Simulation summary

We ran r²SCAN on Mg2 O4 Zr1 (Pbam, #55) and found that its net spin moment is 0.00 μB per atom.
We ran r²SCAN on La2 Ni3 (Cmce, #64) and found that its heat of formation is -0.27 eV per atom.
We ran r²SCAN on the Ag1 Hf2 N1 (021) surface (Cmcm, #63) and found that its workfunction is 3.70 eV.
We ran r²SCAN on Au1 Ga1 O4 Zn2 (I-42m, #121) and found that its heat of formation is -1.28 eV per atom.
We ran r²SCAN on the (011) surface of Bi4MnFe3O12 (P1) (remark: may be polar) and found that its γ<sub>surf</sub> is 0.66 J/m².
When Ba5 Bi3 O1 (I4/mcm, #140) is calculated with HSE06 with spin-orbit coupling where it matters, at 300 K (remark: without spin-orbit coupling), the electron density-of-states effective mass (HSE06) is 3.10 m₀.
When Ag2 Mg1 Si1 Te4 (I-42m, #121) is calculated with G0W0@r2SCAN (with r2SCAN's spin-orbit coupling added), the calculated E<sub>g</sub>^dir (G0W0+SOC) is 1.45 eV and the calculated direct QP gap minus fundamental QP gap (G_0W_0, SOC included) is 0.00 eV.
We ran r²SCAN on Mg2 N2 Sr1 (P-3m1, #164) and found that its m*<sub>DOS</sub>,e is 0.51 m₀, its DOS effective mass m<sub>d</sub>* for holes is 3.65 m₀, its smallest vertical gap to the next band up among states near the conduction band edge is 2.13 eV, its electron effective mass in the lightest direction is 0.36 m₀, its largest principal value of the conduction-band effective mass tensor is 0.48 m₀ and its energy separation between the CBM and the opposite-spin conduction band edge is 0.00 eV.
When the (010) surface of Hf2Ni3Al5 (Cmc21) (no spin) is calculated with r²SCAN, the γ<sub>surf</sub> is 1.89 J/m².
When the Ni3 Ru3 Ta2 (112) surface (Pmmm, #47) is calculated with r²SCAN (remark: on (112), with the saddle 0.77 eV below the gas), the energy barrier for dissociating gaseous H<sub>2</sub>S on the surface (r²SCAN) is 0.00 eV.
When Cd2 Mg1 Se3 (Imm2, #44) is calculated with evGW0 from r2SCAN, the minimum direct band gap (evGW0) is 2.73 eV.
Measurements on Y2O3 (Ia-3) find an electronic permittivity of 3.7 (square of refractive index). We ran r²SCAN on Gd2S3-type Y2O3 (Pnma) and found that its electronic dielectric constant is 4.39, its frequency of the lowest Γ-point optical mode is 72 cm⁻¹ and its highest zone-centre vibrational frequency including the LO shift is 637 cm⁻¹.
We ran HSEsol on Cu7 In8 Li1 Te16 (I-4, #82) and found that its net spin moment is 0.00 μB per atom.
When La4 N5 Y1 (I4/m, #87) is calculated with r²SCAN, the net spin moment is 0.00 μB per atom.
We ran r²SCAN on the In1 Nb2 (105) surface (I4/mmm, #139) and found that its γ<sub>surf</sub> is 1.89 J/m².
We ran r2SCAN with the RPA's correction on a neutral O vacancy in scheelite-type CaMoO4 (I41/a) and found that its RPA-corrected oxygen vacancy formation energy is 5.19 eV.